DFT results

According to r2SCAN+U, CrP4O12 (P-1, triclinic) has a B/G ratio of 1.01, a longitudinal elastic wave velocity (vl) of 5.26 km s⁻¹, a sound velocity vT (shear mode) of 3.43 km s⁻¹, an average speed of sound of 3.76 km s⁻¹, a characteristic Debye temperature Θ of 473 K and a minimal lattice thermal conductivity (k_min) of 1.2 W/m-K.
At the DFT-HSE06 level, Ca5Ti2N6 (C2/c) shows a calculated band gap Eg of 2.79 eV.
According to DFT-r2SCAN, Ag2Zn9Al (P4/mmm) has a spectral reflectance R(λ) at 450 nm of 76 %, a spectral reflectance R(λ) at 550 nm of 85 %, a spectral reflectance R(λ) at 633 nm of 89 % and a spectral reflectance R(λ) at 650 nm of 90 %.
According to DFT-r2SCAN, Sc3HfN4 (Cmmm, orthorhombic) (remark: metallic, and in good metals electrons carry most of the heat) has an electronic thermal conductivity from the Wiedemann–Franz law at 300 K of 72 W/m-K, a B/G ratio of 1.27, a longitudinal elastic wave velocity (vl) of 8.37 km s⁻¹, a sound velocity vT (shear mode) of 5.18 km s⁻¹, an average speed of sound of 5.72 km s⁻¹, a characteristic Debye temperature Θ of 756 K and a minimal lattice thermal conductivity (k_min) of 2.1 W/m-K.
According to r2SCAN+rVV10, CrNbSe4S (P2_1/m, monoclinic) has a closest Se–Se contact distance of 2.37 Å, a minimum chromium–sulfur bond distance d_min of 2.42 Å, a minimum chromium–selenium bond distance d_min of 2.49 Å and a minimum niobium–sulfur bond distance d_min of 2.53 Å.
At the r2SCAN+rVV10 shifted to the HSE06 gap level, ScAs3S6 (P2_1/m, monoclinic) shows a calculated E_onset − Eg of 0.60 eV, a direct-transition absorption onset at α = 10 × 10⁴ cm⁻¹ of 2.40 eV, a direct contribution to the absorption coefficient at 589 nm of 5.2 per μm and an ideal PCE at 0.5 μm absorber thickness (direct transitions only) of 20.0 %.
At the DFT-r2SCAN level, RaGa(BO3)F2 (P63/m) shows a calculated band gap Eg of 5.70 eV.
At the DFT-r2SCAN level, PtSiBi (C2/m) shows a Pt 5d partial density of states at the Fermi level per eV per Pt atom of 0.14, a Si 3p partial density of states at the Fermi level per eV per Si atom of 0.23, a Bi 6s partial density of states at the Fermi level per eV per Bi atom of 0.033 and a Bi 6p partial density of states at the Fermi level per eV per Bi atom of 0.40.
According to r2SCAN+rVV10, K2PtS15 (Cc) has an n-type DOS effective mass of 3.8 m0, an effective DOS Nc (T = 300 K) of 1.8e+20 cm^-3, an energy separation to the next conduction band of 0.00 eV, a mh* of 5.5 m0, a m*_DOS,h of 5.7 m0 and a valence-band effective DOS at 300 K of 3.4e+20 cm^-3.
At the DFT-r2SCAN level, Ba4AgSn (C2/c, monoclinic) shows a formation energy of -0.40 eV/atom.
At the DFT-r2SCAN level, the 197Au Mössbauer spectrum of YPt4Au (F-43m) shows an Au quadrupole splitting of 0.00 mm/s.
At the DFT-r2SCAN level, Ca4Pd3Ag (Pmm2, orthorhombic) shows an average Bader charge of Ca of 1.35 e, an average Bader charge of Pd of -1.43 e and an average Bader charge of Ag of -1.11 e.
According to DFT-r2SCAN, Ti4Co8Ga3Ge (R-3m, rhombohedral) has a volume scaling exponent of the magnetic moment of 1.98 and a modulus of hydrostatic compression of 182 GPa.
At the DFT-HSE06 level, RbK2VSe4 (I-42m, tetragonal) shows a calculated band gap Eg of 1.96 eV.
According to r2SCAN shifted to the HSE06 gap+SOC, CaPbCdCl6 (P-31c, trigonal) has a direct-transition absorption onset at α = 1 × 10⁴ cm⁻¹ of 4.15 eV, a calculated E_onset − Eg of 0.01 eV, a direct-transition absorption onset at α = 10 × 10⁴ cm⁻¹ of 4.34 eV, a direct contribution to the absorption coefficient at 589 nm of 0.00 per μm and an ideal PCE at 0.5 μm absorber thickness (direct transitions only) of 0.0 %.
According to DFT-r2SCAN, Sr2RhZn (Amm2, orthorhombic) has a formation energy of -0.32 eV/atom.
At the DFT-r2SCAN level, NiGaCr4Se8 (F-43m, cubic) shows a B/G ratio of 2.02, a longitudinal elastic wave velocity (vl) of 4.75 km s⁻¹, a sound velocity vT (shear mode) of 2.59 km s⁻¹, an average speed of sound of 2.89 km s⁻¹, a characteristic Debye temperature Θ of 315 K and a minimal lattice thermal conductivity (k_min) of 0.74 W/m-K.
At the DFT-r2SCAN level, Zr4GeAs (P4/mcc, tetragonal) shows a per-atom electron population of the occupied As(4s) states of 1.5, an occupied As 4s band centre relative to EF of -12.13 eV, a per-atom electron population of the occupied As(4p) states of 3.6 and an occupied As 4p band centre relative to EF of -4.34 eV.
According to DFT-r2SCAN, Rh2AuGe (P4/mmm, tetragonal) has a Fermi-level density of states g(EF) in the presence of SOC of 0.52 per eV per atom.
According to DFT-HSE06, CoV3(PO4)6 (P1, triclinic) has a calculated direct gap Eg^dir of 2.55 eV.
According to DFT-r2SCAN, Rh4PtIn5 (P4/mmm, tetragonal) has a volume-specific absorption cross-section σ_abs/V of a small sphere in H₂O (400–700 nm) of 21 μm²/μm³ and a volume-specific absorption cross-section σ_abs/V of a small sphere in H₂O (700–1350 nm) of 7.6 μm²/μm³.
According to r2SCAN+rVV10, Ca6In2NSe (Fm-3m, cubic) has a per-atom electron population of the occupied In(5s) states of 1.7, a centroid of the occupied In 5s PDOS (E_VBM = 0) of -4.79 eV, a per-atom electron population of the occupied In(5p) states of 3.3, a centroid of the occupied In 5p PDOS (E_VBM = 0) of -0.68 eV, a per-atom electron population of the occupied N(2p) states of 4.9 and a centroid of the occupied N 2p PDOS (E_VBM = 0) of -2.45 eV.
According to DFT-r2SCAN, BaLa2Rh9 (R-3m, rhombohedral) has an Im ε_inter at ħω = 0.5 eV of 89, an Im ε_inter at ħω = 0.75 eV of 62, an Im ε_inter at ħω = 1 eV of 48, an Im ε_inter at ħω = 1.25 eV of 46, an Im ε_inter at ħω = 1.5 eV of 38 and an Im ε_inter at ħω = 2 eV of 27.
At the DFT-r2SCAN level, RbTh2(PO4)3 (C2/c, monoclinic) shows a B/G ratio of 1.98, a longitudinal elastic wave velocity (vl) of 5.34 km s⁻¹, a sound velocity vT (shear mode) of 2.93 km s⁻¹, an average speed of sound of 3.27 km s⁻¹, a characteristic Debye temperature Θ of 407 K and a minimal lattice thermal conductivity (k_min) of 1.1 W/m-K.
According to DFT-r2SCAN, Y2Pd9Sn (P4/mmm, tetragonal) has an unscreened Drude plasma energy of 3.58 eV, an unscreened plasma energy (minimum over polarisation directions) of 3.17 eV, a solar absorptivity of the opaque material of 45 %, a T_vis of a 10 nm film of 20 %, a hyperbolic bandwidth of 0.00 eV and a mean imaginary dielectric constant ε₂ due to interband transitions at wavelengths of 800 to 2500 nm of 27.
According to DFT-r2SCAN, Sc4AgIn3 (P4/mmm, tetragonal) has a volume-specific absorption cross-section σ_abs/V of a small sphere in H₂O (400–700 nm) of 17 μm²/μm³ and a volume-specific absorption cross-section σ_abs/V of a small sphere in H₂O (700–1350 nm) of 6.1 μm²/μm³.
According to r2SCAN+rVV10, Gd6CoTe2 (P-62m) has a Gd 5d partial density of states at the Fermi level per eV per Gd atom of 0.82, a Gd 4f partial density of states at the Fermi level per eV per Gd atom of 0.043, a Co 3d partial density of states at the Fermi level per eV per Co atom of 0.99, a Te 5s partial density of states at the Fermi level per eV per Te atom of 0.015 and a Te 5p partial density of states at the Fermi level per eV per Te atom of 0.074.
At the r2SCAN+rVV10 level, LaTiSb2 (P4/nmm) shows a formation energy of -0.97 eV/atom.
According to DFT-r2SCAN, CoRhIr2 (Cm, monoclinic) has a magnetization M of 0.00 Bohr magnetons per atom.
At the DFT-r2SCAN level, Ca8Pt2Bi (C2/m, monoclinic) shows a formation energy of -0.65 eV/atom.
According to DFT-r2SCAN, Rb2NaGaO3 (C2/m, monoclinic) has a per-atom electron population of the occupied O(2p) states of 5.2 and a centroid of the occupied O 2p PDOS (E_VBM = 0) of -1.03 eV.
According to r2SCAN+U, TbFe3(BO3)4 (P3_121, trigonal) has an n-type DOS effective mass of 23 m0, an effective DOS Nc (T = 300 K) of 2.7e+21 cm^-3, an E(next same-spin CB) − E(lowest CB) of 0.00 eV, a mh* of 4.4 m0, a m*_DOS,h of 4.2 m0 and a valence-band effective DOS at 300 K of 2.2e+20 cm^-3.